formula, system, method, remark, result
bare monoclinic HfO2(-111), "surface Hf atom (bonded to 6 O and H; 1.4 Å below the adsorbate-free surface's top heavy atom) beside intact adsorbed SiH2(NHtBu)2, coverage 0.76 per nm²", r2SCAN ΔSCF on r2SCAN+rVV10 geometries, "its lab check passed, but had no case like this; its calibration, in a metal, may not carry over; at best metastable, as a reacted form is lower; less sure for a transition metal in a compound", BE(Hf 4f7/2) relative to E_vac of the surface prior to adsorption (single-line experimental calibration) 21.61 eV
monoclinic Ga2O3, "(Sn_Ga + N_O) complex, ground-state configuration in each charge state", DD-r2SCAN, the pair may not be bound; not checked against measurements, "defect relaxation volume in charge state +2 at E_F = E_VBM 9.9 Å³; relaxation volume ΔV_rel of the +2 charge state, Fermi energy at the conduction band edge 24.2 Å³; dE_f/dε_∥ ((001) biaxial strain, tension positive, charge state +2, E_F = E_VBM) -314 meV/%; dE_f/dε (uniaxial stress ∥ [100], tensile ε > 0, q = +2, E_F = E_VBM) -138 meV/%"